First-principles data

crystal  symmetry  method  result
LaMg4Ga2  P42/mnm  r2SCAN  absorptive part of the interband relative permittivity at 3 eV 11; absorptive part of the interband relative permittivity at 5 eV 4.2
IBrCl5  C2  r²SCAN+rVV10  avg. Bader vol. (I) 22.7 Å3; avg. Bader vol. (Br) 34.7 Å3; avg. Bader vol. (Cl) 31.2 Å3
NbNiSi2  P4/nmm  r2SCAN  mean Bader charge on niobium atoms 1.04 e; mean Bader charge on nickel atoms -0.43 e; mean Bader charge on silicon atoms -0.31 e
Mg2IrZn2  C2/c  r2SCAN  modulus of the zinc nuclear quadrupole coupling e²Qq/h 19.3 MHz; highest Zn NQR frequency 5.30 MHz
Sr2Cu4AuAs3  P-4m2  r2SCAN  volume-normalized absorption cross section of a small nanosphere in water (400–700 nm) 18 μm²/μm³; volume-normalized absorption cross section of a small nanosphere in water (700–1350 nm) 7.4 μm²/μm³
SmNiIn  P-62m  r2SCAN  plasma energy 3.53 eV; Fermi-surface rms average of v_F 3.05 ×10⁵ m/s; product of resistivity and mean free path 14.9 ×10⁻¹⁶ Ω m²; ħω_p,min 3.01 eV; largest principal value of ω_p 4.39 eV; best-axis ρλ 9.48 ×10⁻¹⁶ Ω m²
CuMnPu2O8  Cmmm  r2SCAN  J_s 0.65 T; spin polarization at the Fermi level 100 %
CaNiCu2  R3m  r2SCAN  free-carrier plasma energy without interband screening 5.40 eV; smallest eigenvalue of the unscreened plasma frequency tensor 3.91 eV; first (lowest) plasmon energy 7.58 eV; Q_LSP (−ε′/ε″) at 633 nm 0.50; opaque-surface solar absorptance α_sol 39 %; visible light transmission (VLT) through a 10 nm film 37 %
La8Zn2Ge  C2/m  r2SCAN  mean Bader charge on lanthanum atoms 0.66 e; mean Bader charge on zinc atoms -1.66 e; mean Bader charge on germanium atoms -1.98 e
MgTiCoIr  F-43m  r2SCAN  logarithmic volume derivative of the magnetic moment 3.83; bulk modulus (K) 156 GPa
K2Zn(SeO4)2·6H2O  P21/c  r2SCAN  average electron effective mass 0.61 m0
Ca3Zn9In2  Immm  r2SCAN  bulk modulus B_0 59 GPa
Zr3Ru4Zn  P4/mmm  r2SCAN  NN Ru–Zn separation 2.68 Å; NN Zr–Ru separation 2.75 Å
MgCu2Au8  C2/m  r2SCAN  stiffness coefficient c11 183 GPa; stiffness coefficient c12 133 GPa; stiffness coefficient c13 107 GPa; stiffness coefficient c22 179 GPa; stiffness coefficient c23 124 GPa; stiffness coefficient c33 197 GPa
Ca2Os2O7  Fd-3m  r2SCAN  unsigned on-site spin magnetic moment (Os, w/ SOC) 1.04 μ_B
C18H16Br2N4  P21/c  r²SCAN+rVV10  bromine electric field gradient (V_zz) 72.1 ×10²¹ V/m²; EFG asymmetry parameter η at the Br site 0.08; modulus of the bromine nuclear quadrupole coupling e²Qq/h 538 MHz; highest Br NQR frequency 269 MHz
MgGeS3  P21/c  r²SCAN+rVV10 shifted to the HSE06 gap  refractive index n along [010] at λ = 589 nm 2.23; refractive index at 25° from [001] at a wavelength of 589 nm 2.24; real part of the refractive index at 589 nm with the electric field 29° off the a axis 2.27
V4AuC2As  P-6m2  r2SCAN  E_f -0.51 eV/atom
LaAu5Al2  Immm  r2SCAN  NN Au–Al separation 2.48 Å; NN La–Au separation 3.34 Å
cubic perovskite CsSrCl3  -  r²SCAN+rVV10  cesium electric field gradient (V_zz) 0.00 ×10²¹ V/m²; strontium electric field gradient (V_zz) 0.00 ×10²¹ V/m²; chlorine electric field gradient (V_zz) 1.11 ×10²¹ V/m²; EFG asymmetry parameter η at the Cl site 0.00; modulus of the chlorine nuclear quadrupole coupling e²Qq/h 2.19 MHz; highest Cl NQR frequency 1.10 MHz
Y2MnIr4Ga3  P-4m2  r2SCAN  NN Ir–Ga separation 2.43 Å; NN Mn–Ir separation 2.50 Å; NN Y–Ga separation 3.16 Å
MgAl2Si6O16  P1  r2SCAN  stiffness coefficient c44 34.5 GPa; stiffness coefficient c55 35.3 GPa; stiffness coefficient c66 36.0 GPa; stiffness coefficient c14 17.8 GPa; stiffness coefficient c15 8.8 GPa; stiffness coefficient c16 -4.2 GPa
Ta4Fe2N  Fd-3m  r2SCAN  stiffness coefficient c11 433 GPa; stiffness coefficient c12 145 GPa; stiffness coefficient c44 127 GPa
TmAu3  Pmmn  r2SCAN  volume-normalized absorption cross section of a small nanosphere in water (400–700 nm) 25 μm²/μm³; volume-normalized absorption cross section of a small nanosphere in water (700–1350 nm) 4.9 μm²/μm³